Simulation summary

HCl/anatase-TiO2(101) (coverage 7.8 nm⁻², clean starting surface), periodic surface cell, 1.16 nm² in area / r2SCAN+rVV10 (remark: a rebuilt layer, which a real surface needn't reach; from a provisional projection) / mean ICOHP of the intact back bonds to O before the modification (surface Ti bonded to 1 Cl of the added atoms) -4.61 eV / mean ICOHP of the intact back bonds to O after the modification (surface Ti bonded to 1 Cl of the added atoms) -4.05 eV
initially bare tetragonal SrTiO3(001), SrO-ended, after replacing 0.8 O per nm² by S, periodic surface cell, 1.21 nm² in area / r2SCAN+rVV10 (remark: from a provisional projection) / mean ICOHP of the intact back bonds to O before the modification (surface Ti bonded to 1 S of the added atoms) -4.44 eV / mean ICOHP of the intact back bonds to O after the modification (surface Ti bonded to 1 S of the added atoms) -4.98 eV
hydroxyl-terminated monoclinic ZrO2(001) with 7.5 bridging OH/nm², loaded with 7.5 HF/nm², periodic surface cell, 1.07 nm² in area / r2SCAN+rVV10 (remark: a rebuilt layer, which a real surface needn't reach; from a provisional projection) / mean ICOHP of the intact back bonds to O before the modification (surface Zr bonded to 1 F of the added atoms) -4.14 eV / mean ICOHP of the intact back bonds to O after the modification (surface Zr bonded to 1 F of the added atoms) -3.82 eV